Calculated properties

| Compound | Symmetry | Case | Theory | Remark | CBM effective mass [mₑ] | measured |
|---|---|---|---|---|---|---|
| willemite-II Si3N4 | - | - | DFT-PBE | doubtful | 0.83 | Si3N4 (amorphous): electron mass = 0.5 m_e (film, approximate value) |
| HfLi8O6 | No. 148 | at 2.5 GPa | LAK | - | 1.58 | - |